NiAs-type BeTe (P63/mmc) | PET-OMat-S (machine-learned potential) | energy relative to zinc blende 518.2 meV per atom
ordered Si$_{0.5}$Ge$_{0.5}$ (P-3m1, trigonal) | r2SCAN | energy relative to zinc blende 13.25 meV per atom
InP (P4$_2$/mnm, tetragonal) | TPSS | energy relative to zinc blende 57.28 meV per atom
wurtzite BP | PBEsol | energy relative to zinc blende 9.45 meV per atom
rock salt BAs | WC (remark: doubtful: it includes the strain energy of another functional's geometry) | energy relative to zinc blende 846.4 meV per atom
GaP (P4$_2$/mnm, tetragonal) | LDA | energy relative to zinc blende 93.63 meV per atom
SC16 GaAs (Pa-3, cubic) | LDA (remark: doubtful: it includes the strain energy of another functional's geometry) | energy relative to zinc blende 130.9 meV per atom
NiAs-type MgTe (P6$_3$/mmc, hexagonal) | SevenNet-0 (machine-learned potential) | energy relative to zinc blende 96.05 meV per atom